First-principles data

Task: estimate the PBEsol, from the optical spectrum result for SrCaPt (Pnma) (wavelength: 633, thickness: 10).
Answer: Drude plasma frequency 2.42 eV

Q: What does r2SCAN+rVV10, from the optical spectrum give for Hf3Hg2B4 (P-3m1, trigonal)?
A: The Drude plasma frequency is 3.66 eV.